DFT results

Q: What does r²SCAN+rVV10 give for Tl2BrF3 in C2/m, no. 12?
A: The electron occupation of the 2p subshell per fluorine atom is 5.6 and the occupied F 2p band center relative to the valence band maximum is -2.94 eV.

Q: What does DFT-r2SCAN give for the scandium copper silicide ScCuSi in P2_1/m, no. 11?
A: The electron occupation of the 3d subshell per scandium atom is 2.0, the EF-referenced center of mass of the occupied Sc 3d partial DOS is -2.42 eV, the electron occupation of the 3d subshell per copper atom is 9.7, the EF-referenced center of mass of the occupied Cu 3d partial DOS is -3.88 eV, the electron occupation of the 3p subshell per silicon atom is 3.5 and the EF-referenced center of mass of the occupied Si 3p partial DOS is -3.20 eV.

Q: What does DFT-r2SCAN give for Ti2Zn2Ga in Cmmm?
A: The electron occupation of the 4p subshell per gallium atom is 2.5 and the EF-referenced center of mass of the occupied Ga 4p partial DOS is -3.29 eV.

Task: estimate the r²SCAN+U result for the calcium chromium oxide Ca2Cr2O7 in P-1, no. 2.
Answer: electron occupation of the 3d subshell per chromium atom 3.9, occupied Cr 3d band center relative to the valence band maximum -4.97 eV, electron occupation of the 2p subshell per oxygen atom 4.9 and occupied O 2p band center relative to the valence band maximum -4.06 eV

Task: estimate the DFT-r2SCAN result for La4RuCu3 intermetallic in P4/mmm, no. 123.
Answer: electron occupation of the 5d subshell per lanthanum atom 2.3, EF-referenced center of mass of the occupied La 5d partial DOS -2.02 eV, electron occupation of the 4f subshell per lanthanum atom 0.2, EF-referenced center of mass of the occupied La 4f partial DOS -1.55 eV, electron occupation of the 4d subshell per ruthenium atom 7.4 and EF-referenced center of mass of the occupied Ru 4d partial DOS -1.80 eV

Q: What does r²SCAN+U give for the cesium neptunium fluoride CsNpF6 in R-3, no. 148?
A: The electron occupation of the 5p subshell per cesium atom is 6.0, the occupied Cs 5p band center relative to the valence band maximum is -5.56 eV, the electron occupation of the 6d subshell per neptunium atom is 1.3, the occupied Np 6d band center relative to the valence band maximum is -4.16 eV, the electron occupation of the 5f subshell per neptunium atom is 3.4 and the occupied Np 5f band center relative to the valence band maximum is -1.82 eV.

Q: What does r²SCAN+rVV10 give for MgCd3Te4 in P-43m?
A: The electron occupation of the 4d subshell per cadmium atom is 10, the occupied Cd 4d band center relative to the valence band maximum is -8.13 eV, the electron occupation of the 5s subshell per tellurium atom is 1.9, the occupied Te 5s band center relative to the valence band maximum is -10.58 eV, the electron occupation of the 5p subshell per tellurium atom is 5.1 and the occupied Te 5p band center relative to the valence band maximum is -1.82 eV.

Q: What does r²SCAN+rVV10 give for SrCa2PuSe4 in P2/m?
A: The electron occupation of the 6d subshell per plutonium atom is 1.9, the electron occupation of the 5f subshell per plutonium atom is 5.7, the EF-referenced center of mass of the occupied Pu 5f partial DOS is -0.69 eV, the electron occupation of the 4p subshell per selenium atom is 5.1 and the EF-referenced center of mass of the occupied Se 4p partial DOS is -4.05 eV.

Q: What does DFT-r2SCAN give for Y2Ir3AuGa4 intermetallic in P-4m2, no. 115?
A: The electron occupation of the 4d subshell per yttrium atom is 1.9, the EF-referenced center of mass of the occupied Y 4d partial DOS is -2.94 eV, the electron occupation of the 5d subshell per iridium atom is 8.1, the EF-referenced center of mass of the occupied Ir 5d partial DOS is -2.74 eV, the electron occupation of the 5d subshell per gold atom is 9.5 and the EF-referenced center of mass of the occupied Au 5d partial DOS is -5.60 eV.

Q: What does DFT-r2SCAN give for Ta2Pt9Ag intermetallic in P4/mmm, no. 123?
A: The electron occupation of the 5d subshell per tantalum atom is 3.8, the EF-referenced center of mass of the occupied Ta 5d partial DOS is -4.21 eV, the electron occupation of the 5d subshell per platinum atom is 8.9, the EF-referenced center of mass of the occupied Pt 5d partial DOS is -3.76 eV, the electron occupation of the 4d subshell per silver atom is 9.8 and the EF-referenced center of mass of the occupied Ag 4d partial DOS is -4.25 eV.

Q: What does r²SCAN+rVV10 give for CuGa6Sb7Te8Cl24 in P-1, no. 2?
A: The electron occupation of the 3p subshell per chlorine atom is 5.4 and the occupied Cl 3p band center relative to the valence band maximum is -3.20 eV.

Task: estimate the r²SCAN+rVV10 result for the rubidium lithium calcium iodide Rb2LiCaI5 in Cmc2_1, no. 36.
Answer: electron occupation of the 4p subshell per rubidium atom 6.0, occupied Rb 4p band center relative to the valence band maximum -9.64 eV, electron occupation of the 5p subshell per iodine atom 5.7 and occupied I 5p band center relative to the valence band maximum -1.07 eV

Q: What does DFT-r2SCAN give for the strontium tungsten nitride Sr2WN3 in P-1, no. 2?
A: The electron occupation of the 5d subshell per tungsten atom is 3.9, the occupied W 5d band center relative to the valence band maximum is -4.05 eV, the electron occupation of the 2p subshell per nitrogen atom is 4.3 and the occupied N 2p band center relative to the valence band maximum is -3.39 eV.

Q: What does DFT-r2SCAN give for HfNb15 in Pm-3m?
A: The electron occupation of the 5d subshell per hafnium atom is 2.9, the EF-referenced center of mass of the occupied Hf 5d partial DOS is -1.60 eV, the electron occupation of the 4d subshell per niobium atom is 4.2 and the EF-referenced center of mass of the occupied Nb 4d partial DOS is -1.63 eV.

Q: What does r²SCAN+rVV10 give for LiPu2Br6 in P-31m?
A: The electron occupation of the 6d subshell per plutonium atom is 1.6, the electron occupation of the 5f subshell per plutonium atom is 5.6, the EF-referenced center of mass of the occupied Pu 5f partial DOS is -0.94 eV, the electron occupation of the 4p subshell per bromine atom is 5.3 and the EF-referenced center of mass of the occupied Br 4p partial DOS is -4.64 eV.

Task: estimate the r²SCAN+rVV10 result for GaBi in C2/m.
Answer: electron occupation of the 4s subshell per gallium atom 1.3, EF-referenced center of mass of the occupied Ga 4s partial DOS -5.49 eV, electron occupation of the 4p subshell per gallium atom 1.8, electron occupation of the 6s subshell per bismuth atom 1.8, EF-referenced center of mass of the occupied Bi 6s partial DOS -10.78 eV and electron occupation of the 6p subshell per bismuth atom 3.0